We ran PBE0-D3(BJ)/SMD//B3LYP-D4 on the aqueous cleavage of the Si-O bond of Si(OSiH3)2(CH3)-OSiH3 (a cluster model of a low-k organosilicate) by H2O2 (keeping its O-O bond) (extra explicit waters: 3, etchant: 1 M, mechanism: associative) (remark: this method missed its lab check; in ωB97M-V/SMD it lies below a neighboring minimum, so is no barrier from that side) and found that its Gibbs free energy of the first transition state (Si-O bond formation and 2 H transfers) relative to the separated reactants at 25 °C is 103.4 kJ/mol and its G(TS2) − ΣG(isolated reactants) for Si–O bond breaking with 2 H transfers at 25 °C is 104.8 kJ/mol.
We ran optB88-vdW//rev-vdW-DF2 on the reaction IrCl(CO)3(g) + 1/4 [AlH(CH3)2]2(g) → Ir(s) + 1/2 Al(CH3)Cl2(g) + 3 CO(g) + 1/2 CH4(g) (remark: this method missed its lab check, putting depositions too far uphill) and found that its ΔE_elec of reaction is 0.67 eV, its Gibbs reaction energy at 200 °C, all gases at 1 bar each is -1.22 eV, its Gibbs reaction energy at 300 °C, all gases at 1 bar each is -1.58 eV and its Gibbs reaction energy at 400 °C, all gases at 1 bar each is -1.94 eV.
We ran ωB97X-D3(BJ) on gaseous ReO3⁻ (singlet, anion of: rhenium trioxide) and found that its Hirshfeld charge of the rhenium atom is 0.32 e and its Hirshfeld atomic charge of each O is -0.44 e.
We ran RPBE on rescaled r2SCAN geometries on a free-standing (111) slab, 1.24 nm thick, of copper (Fm-3m, No. 225) (6-atomic-layer slab, ordered H adsorption on the top side at a coverage of 9 × 10¹⁴ atoms/cm²) and found that its Fermi-level DOS normalized per conductor atom is 0.340 states/(eV atom).